Calculations on Hf2TiNi2Pd2P4 (space group Pm) with r2SCAN yield a mean Bader basin volume V_Bader of Hf of 12.5 Å³, a mean Bader basin volume V_Bader of Ti of 10.1 Å³, a mean Bader basin volume V_Bader of Ni of 11.7 Å³, a mean Bader basin volume V_Bader of Pd of 17.0 Å³ and a mean Bader basin volume V_Bader of P of 18.3 Å³.